When Fe<sub>3</sub>Ru<sub>5</sub>Co<sub>2</sub>Ni<sub>4</sub> (Amm2) is calculated with DFT (r2SCAN), the mean distance from Ru to its 8 nearest neighbours is 2.572 Å.